Calculated properties

Q: What does HSE06 give for a Zr(Hf) center in m-hafnium oxide (global-minimum configuration found for each charge state) (remark: the supercell may bias an open shell's anisotropy; not checked against measurements)?
A: The lowest principal value of the elastic dipole (positive if it expands the crystal) (charge -1, Fermi level at the valence band top) is 0.9 eV, the middle principal value of the elastic dipole (positive if it expands the crystal) (charge -1, Fermi level at the valence band top) is 0.9 eV and the highest principal value of the elastic dipole (positive if it expands the crystal) (charge -1, Fermi level at the valence band top) is 8.5 eV.

Q: What does r2SCAN give for a Mg(Si) center in β-silicon nitride (global-minimum configuration found for each charge state) (remark: the supercell may bias an open shell's anisotropy; not checked against measurements)?
A: The lowest principal value of the elastic dipole (positive if it expands the crystal) (charge 0) is 12.1 eV, the middle principal value of the elastic dipole (positive if it expands the crystal) (charge 0) is 14.4 eV and the highest principal value of the elastic dipole (positive if it expands the crystal) (charge 0) is 20.0 eV.

Q: What does RPBE give for interstitial C in rock-salt TiN (space group Fm-3m) (in the lowest form on its migration path) (remark: not checked against measurements)?
A: The lowest principal value of the elastic dipole (positive if it expands the crystal) is 13.8 eV, the middle principal value of the elastic dipole (positive if it expands the crystal) is 22.5 eV and the highest principal value of the elastic dipole (positive if it expands the crystal) is 22.5 eV.

Q: What does DD-r2SCAN give for Os on Zr's site in monoclinic ZrO2 (space group P21/c) (in its lowest form at each charge) (remark: the supercell may bias an open shell's anisotropy; not checked against measurements)?
A: The lowest principal value of the elastic dipole (positive if it expands the crystal) (charge -1, Fermi level at the valence band top) is -5.9 eV, the middle principal value of the elastic dipole (positive if it expands the crystal) (charge -1, Fermi level at the valence band top) is 0.7 eV and the highest principal value of the elastic dipole (positive if it expands the crystal) (charge -1, Fermi level at the valence band top) is 4.5 eV.

Task: estimate the DD-r2SCAN result for Ru on In's site in bixbyite In2O3 (space group Ia-3) (in its lowest form at each charge) (remark: the supercell may bias an open shell's anisotropy; a doubtful electronic state; not checked against measurements).
Answer: lowest principal value of the elastic dipole (positive if it expands the crystal) (charge 0) -6.7 eV, middle principal value of the elastic dipole (positive if it expands the crystal) (charge 0) -5.5 eV and highest principal value of the elastic dipole (positive if it expands the crystal) (charge 0) -5.5 eV

Task: estimate the HSE06 result for an Ag(Ge) center in argutite (germanium dioxide) (global-minimum configuration found for each charge state) (remark: the supercell may bias an open shell's anisotropy; not checked against measurements).
Answer: lowest principal value of the elastic dipole (positive if it expands the crystal) (charge 0) 8.4 eV, middle principal value of the elastic dipole (positive if it expands the crystal) (charge 0) 12.8 eV and highest principal value of the elastic dipole (positive if it expands the crystal) (charge 0) 15.8 eV

Task: estimate the r2SCAN result for C on O's site next to N on O's site in β-Ga2O3 (space group C2/m) (in its lowest form at each charge) (remark: not checked against measurements).
Answer: lowest principal value of the elastic dipole (positive if it expands the crystal) (charge +1, Fermi level at the valence band top) -1.1 eV, middle principal value of the elastic dipole (positive if it expands the crystal) (charge +1, Fermi level at the valence band top) 9.9 eV and highest principal value of the elastic dipole (positive if it expands the crystal) (charge +1, Fermi level at the valence band top) 14.7 eV

Q: What does r2SCAN give for an Ag(Sn) center in rutile tin dioxide (space group P42/mnm) (global-minimum configuration found for each charge state) (remark: the supercell may bias an open shell's anisotropy; not checked against measurements)?
A: The lowest principal value of the elastic dipole (positive if it expands the crystal) (charge 0) is -3.6 eV, the middle principal value of the elastic dipole (positive if it expands the crystal) (charge 0) is -1.2 eV and the highest principal value of the elastic dipole (positive if it expands the crystal) (charge 0) is 4.5 eV.